Calculated properties

Compound, Case, Functional, Remark, Minimum approach distance at an energy of 1000 eV [Å], Minimum approach distance at an energy of 3000 eV [Å]
an isolated pair of neutral Rh and Hg atoms, "lowest electronic state found, head-on collision, by centre-of-mass energy", scalar-relativistic ωB97M-V, not checked against measurements, 0.746, 0.548
isolated neutral Rh–Rh atom pair, "lowest electronic state found, head-on collision, by centre-of-mass energy", scalar-relativistic ωB97M-V, not checked against measurements, 0.692, 0.4944